DFT results

When an ordered monolayer of the thiol C6HF5S (R-SH → RS* + H*, R = pentafluorophenyl, H* on a surface anion) on TiO2 (anatase, (101) surface, no adsorbates) (2.07 molecules/nm², 2 per cell) is calculated with r2SCAN+rVV10 on rev-vdW-DF2 geometries (remark: not checked against measurements), the ΔE_rxn per molecule (vs uncoated surface + gas, negative if favourable) is -1.25 eV.